Computed values

| crystal | space group | method | result |
|---|---|---|---|
| FeRh4Zn2In | P4/mmm | r2SCAN | mean net atomic charge of Fe from Bader analysis 0.76 e; mean net atomic charge of Rh from Bader analysis -0.58 e; mean net atomic charge of Zn from Bader analysis 0.44 e; mean net atomic charge of In from Bader analysis 0.71 e |
| AgAu7Ga2Sb2 | I4/mmm | r2SCAN | mean net atomic charge of Ag from Bader analysis 0.27 e; mean net atomic charge of Au from Bader analysis -0.39 e; mean net atomic charge of Ga from Bader analysis 0.71 e; mean net atomic charge of Sb from Bader analysis 0.53 e |
| Rb2ThBr2Cl4 | I4/mmm | r²SCAN+rVV10 | mean net atomic charge of Rb from Bader analysis 0.89 e; mean net atomic charge of Th from Bader analysis 2.52 e; mean net atomic charge of Br from Bader analysis -0.70 e; mean net atomic charge of Cl from Bader analysis -0.73 e |
| Pd3Pt2Sb | Cmmm | r2SCAN | mean net atomic charge of Pd from Bader analysis -0.06 e; mean net atomic charge of Pt from Bader analysis -0.35 e; mean net atomic charge of Sb from Bader analysis 0.88 e |
| C10H11BrO3 | Cc | r²SCAN+rVV10 | mean net atomic charge of C from Bader analysis 0.29 e; mean net atomic charge of H from Bader analysis 0.07 e; mean net atomic charge of O from Bader analysis -1.14 e; mean net atomic charge of Br from Bader analysis -0.15 e |
| CsYGeCl6 | P312 | r²SCAN+rVV10 | mean net atomic charge of Cs from Bader analysis 0.90 e; mean net atomic charge of Y from Bader analysis 2.18 e; mean net atomic charge of Ge from Bader analysis 1.20 e; mean net atomic charge of Cl from Bader analysis -0.71 e |
| Ca3GaGe2 | Pnma | r2SCAN | mean net atomic charge of Ca from Bader analysis 1.35 e; mean net atomic charge of Ga from Bader analysis -0.65 e; mean net atomic charge of Ge from Bader analysis -1.70 e |
| ordered CdBr1.5Cl0.5 | Pm | r²SCAN+rVV10 | mean net atomic charge of Cd from Bader analysis 1.11 e; mean net atomic charge of Br from Bader analysis -0.53 e; mean net atomic charge of Cl from Bader analysis -0.62 e |
| Mn2CrTi3(PO4)6 | R3 | r²SCAN+U | mean net atomic charge of Mn from Bader analysis 1.63 e; mean net atomic charge of Cr from Bader analysis 2.02 e; mean net atomic charge of Ti from Bader analysis 2.38 e; mean net atomic charge of P from Bader analysis 3.91 e; mean net atomic charge of O from Bader analysis -1.49 e |
| CuInGeSe4 | I-4 | r²SCAN+rVV10 | mean net atomic charge of Cu from Bader analysis 0.42 e; mean net atomic charge of In from Bader analysis 1.11 e; mean net atomic charge of Ge from Bader analysis 0.99 e; mean net atomic charge of Se from Bader analysis -0.63 e |
| Eu2O2S | P-3m1 | r2SCAN | mean net atomic charge of Eu from Bader analysis 1.96 e; mean net atomic charge of O from Bader analysis -1.33 e; mean net atomic charge of S from Bader analysis -1.27 e |
| K2Ca2NpO6 | C2/m | r²SCAN+U | mean net atomic charge of K from Bader analysis 0.84 e; mean net atomic charge of Ca from Bader analysis 1.56 e; mean net atomic charge of Np from Bader analysis 2.74 e; mean net atomic charge of O from Bader analysis -1.26 e |
| Fe5(TeO3)6Cl2 | P1 | r²SCAN+U+rVV10 | mean net atomic charge of Fe from Bader analysis 1.89 e; mean net atomic charge of Te from Bader analysis 2.39 e; mean net atomic charge of Cl from Bader analysis -0.70 e; mean net atomic charge of O from Bader analysis -1.24 e |
| CrNi2Pd6 | Fmmm | r2SCAN | mean net atomic charge of Cr from Bader analysis 1.05 e; mean net atomic charge of Ni from Bader analysis 0.25 e; mean net atomic charge of Pd from Bader analysis -0.26 e |
| ordered Ba0.5Sr0.5O | R-3m | r2SCAN | mean net atomic charge of Ba from Bader analysis 1.46 e; mean net atomic charge of Sr from Bader analysis 1.55 e; mean net atomic charge of O from Bader analysis -1.50 e |
| Sr5As3H | P63/mcm | r²SCAN+rVV10 | mean net atomic charge of Sr from Bader analysis 1.37 e; mean net atomic charge of As from Bader analysis -2.02 e; mean net atomic charge of H from Bader analysis -0.80 e |